According to rev-vdW-DF2//r2SCAN+rVV10, the etch step CHF3(g) → CHF (on 4 Nb) + 2 F (each on 3 Nb) (CHF3 breaking its C-F bond) on clean Nb(110) (simulation cell with a 1.23 nm² cross-section parallel to the surface) (remark: not checked against measurements) has an intrinsic activation energy (relative to the adsorbed reactant) of 0.62 eV, a relative energy of the transition state, with the separated reactants as zero of 0.50 eV, an Eb,rev of 5.26 eV and an Ea,overall (largest rise from any state to a later one) of 0.62 eV.
At the HSE06 on r2SCAN geometries level, a Zn atom (bonded to 4 O; 2.89 Å from the defect) at an O vacancy holding one H (charge -1; as H on metal; the missing O was bonded to 2 In, 1 Ga and 1 Zn; nearest metals In at 1.7 Å, Ga at 1.8 Å, Zn at 2.3 Å, In at 2.5 Å and Zn at 3.8 Å) in amorphous multicomponent oxide with In, Ga and Zn cations in a mole ratio of 4:1:1 (remark: such values missed their lab check; a learned potential made the glass; metals trap two of the electrons, and in HSE06 such forms are almost never as stable as charge +1) shows a C_Q (e²qQ/h) of ⁶⁷Zn of -24.1 MHz.
According to DD-r2SCAN, the vacancy-nitrogen pair (VO–NO) in monoclinic hafnium oxide in P2₁/c (4-fold Hf-coordinated O site (mean distance 2.20 Å) and 3-fold Hf-coordinated O site (mean distance 2.08 Å), total magnetic moment 1 μB for q = 0 and 0 μB for q = -1, metastable configuration for q = -1) has an acceptor ionization energy (0/-) of 5.04 eV and a (0/-) charge transition level below the CBM of 1.54 eV.
At the r2SCAN ΔSCF on r2SCAN+rVV10 geometries level, a surface Ru atom (bonded to 3 H and 9 Ru, and to N of the adsorbate; 0.1 Å above the adsorbate-free surface's top heavy atom) beside intact adsorbed MeNH2 on 1 ML H(fcc)/Ru(0001) (at a coverage of 0.99/nm²) (remark: its lab check passed, but had no case like this) shows a BE(Ru 3d5/2) relative to the Fermi edge with single-line experimental calibration of 279.97 eV, a binding energy offset of the ruthenium 3d5/2 photoemission peak from the substrate's own peak of -0.02 eV, a Ru 3d5/2 initial-state shift vs. the substrate line of 0.06 eV and a ΔBE_final(Ru 3d5/2) vs. substrate peak of -0.08 eV.
At the ωB97M-V/SMD//B3LYP-D4 level, the fourth transition state in the aqueous cleavage of the Ge-Ge bond of Ge(OH)-Ge at a corner of a ten-atom cage cut from germanium and capped with H, as on a (111) face (a cluster model of germanium) by HF2⁻ (3 further explicit waters, etchant at 1 mol/L, associative path; at this point: H transfer) shows an IAO partial charge of the central Ge of 0.94 e and an IAO charge on the leaving Ge of -0.19 e.
According to PBEsol on HSE06 geometries, Mn on Y's site in cubic Y2O3 in Ia-3 (charge +1, spin 3/2, on the Y site with 6 O at a mean 2.28 Å, about S6 symmetry, nucleus: O with 1 Mn at 2.00 Å and 3 Y at 2.34 to 2.36 Å, 2.0 Å from the atom with the most spin, mean of 6 alike) has an a_iso(¹⁷O) of 0.25 MHz, an anisotropic ¹⁷O hyperfine coupling constant b (A∥ = a + 2b) of 3.23 MHz, an oxygen-17 quadrupole coupling constant (QCC) of -4.29 MHz and a Voronoi spin population of the atom of 0.015 electrons.
According to binary-encounter-Bethe (BEB) theory on G0W0 levels//ωB97X-D3(BJ), gaseous RuH2(CO) (name: carbonyldihydridoruthenium) (remark: not checked against measurements) has a peak value of the total electron ionisation cross-section Q_ion of 11.0 Å² and an electron energy at which the ionization cross section peaks of 75 eV.
According to r²SCAN, an In atom (with a share of the trapped electrons; neighbours O at 2.11, 2.12, 2.25 and 2.44 Å; nearest metal Ga at 2.67 Å; 4.56 Å from the defect) at interstitial H (charge -1; as a hydroxyl; nearest metals Zn at 2.5 Å, Zn at 2.6 Å, Zn at 2.6 Å, Zn at 2.6 Å and In at 2.7 Å) in amorphous multicomponent oxide with In, Ga and Zn cations in a mole ratio of 1:1:2 (remark: a learned potential made the glass; it may ionize in a larger cell; metals trap two of the electrons, and in HSE06 such forms are almost never as stable as charge +1; includes a lasting rearrangement of the glass) has a ns(defect) − ns(no defect) within the same atom's sphere of 0.07.
According to harmonic transition-state theory on RPBE//rev-vdW-DF2, the reaction SiH₃CH₃* → CH₃* + SiH₃* on Si-terminated C54-TiSi₂(111) precovered with 5.9 I per nm² (1.36 nm² of surface per periodic cell) (remark: the layer has a lower arrangement that the search missed; DFT didn't follow the whole path; the reactant is unbound in this method, so this means little) has a log₁₀ of the forward rate constant kf (s⁻¹) at 200 °C of -14.0, a log₁₀ of the forward rate constant kf (s⁻¹) at 300 °C of -9.9 and a log₁₀ of the forward rate constant kf (s⁻¹) at 400 °C of -7.0.
At the r2SCAN molecular dynamics level, the recoil ejection of Sn from the surface of unterminated rutile SnO₂(110) (momentum imparted along the outward normal to Sn lying 1.59 Å below the uppermost atom and held to the surface by 5 Sn-O bonds, 1.29 nm² surface cell at 0 K) (remark: not checked against measurements) shows an outward E_kin of Sn after escape (estimate for 16.08 eV recoil) of 0.71 eV and an outward E_kin of Sn after escape (estimate for 21.16 eV recoil) of 5.79 eV.
At the r2SCAN+rVV10//rev-vdW-DF2 level, the elementary step CH₃CH₂I(ads) → CH₂CH₂I(ads) + H(ads) on Mo(110) at a toluene precoverage of 1.1 nm⁻² (1.75 nm² of surface per periodic cell) (remark: not checked against measurements; an adsorbed state may be short-lived) shows a ΔE of reaction with adsorbates at infinite separation of 0.06 eV.
At the PBEsol with a finer k-mesh on r2SCAN+rVV10 geometries level, a ferroelectric Pca2_1 Hf₀.₅Zr₀.₅O₂(001) film sandwiched between O-terminated RuO₂(100) electrodes under short-circuit conditions (8 cation planes thick, ordered alloy, rutile RuO2 strained to fit the film, abrupt single-domain model, polarization counted from cubic fluorite, with 1/2 O removed for each outermost cation at its top interface, polarized toward the top interface, polarity named as it started) (remark: not checked against measurements; the film didn't stay uniform, so its phase and any polarization are only the starting ones; the relaxation didn't fully converge; an electrode reconstructed; an energy is sensitive to spin; the reference film became distorted at an interface; includes any change in the interface's reconstruction) shows an O extraction energy from the stoichiometric interface (μO from O₂ at 0 K, no correction applied) of 3.15 eV per O removed.
At the PBEsol on HSE06 geometries level, a Ga dangling bond (backed by three N) with Ge in place of the Ga (charge +2; 1.2 Å into the GaN from the interface at the Ga face (0001) of GaN; nearest its centre are Ge at 0.0 Å, N at 1.8 Å and N at 1.8 Å) in a stack of SiO₂/GaN (polar faces) (remark: atoms' shifts narrowly missed their lab check; one small model of the interface) shows an initial-state Ga 2p XPS shift produced by the defect at a single atomic site 3.0 Å from its center of 1.25 eV, a defect-induced Ga 2p XPS binding energy shift in the initial-state approximation, averaged over the 2 atoms forming the lower-valued of 2 sets located 3.2 Å from the center of the defect of 1.04 eV, a change in Ga 2p binding energy on introducing the defect (initial-state model, 2-atom average for the higher-valued of 2 kinds of site 3.2 Å from the defect centre) of 1.12 eV, an initial-state Ga 2p core-level shift (CLS) in binding energy due to the defect for a single atom at 3.3 Å from its centre (lower in value of 2 inequivalent sites there) of 1.03 eV, an initial-state ΔBE(Ga 2p) due to the defect (single atom, higher ΔBE of 2 site types 3.3 Å from defect center) of 1.19 eV and an initial-state O 1s XPS shift produced by the defect at a single atomic site 3.4 Å from its center of 1.18 eV.
At the r²SCAN level, a Ga atom (bonded to 4 O at 1.81 to 1.90 Å) in amorphous multicomponent oxide with In, Ga and Zn cations in a mole ratio of 1:2:1 (non-defective cell, melt-quench realization 5) (remark: such values missed their lab check; a learned potential made the glass) shows a ⁷¹Ga quadrupole coupling C_Q (eQV_zz/h) of 24.8 MHz and an EFG asymmetry parameter η of 0.61.
At the HSE06 on r2SCAN geometries level, an O atom (bonded to 1 In and 2 Ga; 3.34 Å from the defect) at an O vacancy (charge +2; the missing O was bonded to 2 Ga; nearest metals Ga at 1.9 Å, Ga at 2.7 Å, Ga at 2.8 Å, In at 2.8 Å and Ga at 3.1 Å) in amorphous ternary oxide containing indium and gallium in a mole ratio of 1 to 2 (remark: such values missed their lab check; a learned potential made the glass; the sign means little, as η is near 1) shows a C_Q (e²qQ/h) of ¹⁷O of 4.19 MHz.
According to r2SCAN+rVV10, the band of the Si-N stretch of NH2 bonded to Hf and Si (2 modes per cell) at the reacting site after the step N-H* + HfCl4 → N-HfCl3* + HCl on α-cristobalite SiO2(101) with 4.9 NH2 per nm² (1.6 nm² cell) (remark: not checked against measurements; one of several forms of this termination; the product may have lower forms) has an infrared intensity per cell for polarization perpendicular to the surface of 42 km/mol.